TiMn2Pt in P4/mmm
functional: r2SCAN
cell length a: 3.861 angstrom
cell length c: 3.959 angstrom